compound; case; theory; remark; ΔBE(In 3d) relative to the In mean in the defect-free film [eV]
amorphous mixed oxide of indium, gallium and zinc in the atomic proportions 2:1:3; "In atom (with a share of the trapped electrons; neighbours O at 2.12, 2.18 and 2.23 Å; nearest metal In at 3.05 Å; 3.04 Å from the defect) at an O vacancy holding one H (charge -1; as H on metal; the missing O was bonded to 2 In and 2 Zn; nearest metals Zn at 1.8 Å, Zn at 1.9 Å, In at 2.4 Å, In at 3.1 Å and Zn at 3.5 Å)"; LAK ΔSCF on r2SCAN geometries; "not checked against measurements; a learned potential made the glass; the structure isn't a minimum in HSE06; it may ionize in a larger cell; metals trap two of the electrons, and in HSE06 such forms are almost never as stable as charge +1; without the cell's charged background, about 0.2 eV higher per unit of positive charge"; -0.44
amorphous mixed oxide of indium, gallium and zinc in the atomic proportions 3:1:1; "In atom (neighbours O at 2.10, 2.12, 2.16, 2.16, 2.18 and 2.59 Å; nearest metal Zn at 2.90 Å; 2.96 Å from the defect) at interstitial H (charge +1; as a hydroxyl; nearest metals Ga at 2.4 Å, Zn at 2.4 Å, Zn at 2.7 Å, In at 3.0 Å and In at 3.2 Å)"; HSE06 ΔSCF on r2SCAN geometries; "not checked against measurements; a learned potential made the glass; without the cell's charged background, about 0.2 eV higher per unit of positive charge"; -0.19